At the r2SCAN+rVV10 with HSE06 band edges level, a vertical antimonene/In2Se3-up heterostructure of monolayers (remark: unreliable, as it has next to no gap) shows a conduction band offset ΔEc (positive if lower in In₂Se₃-up) of 1.39 eV.
At the r2SCAN+rVV10 with HSE06 band edges level, a vertical AlOCl/WSeTe heterostructure of monolayers shows a conduction band offset ΔEc (positive if lower in WSeTe) of 1.72 eV.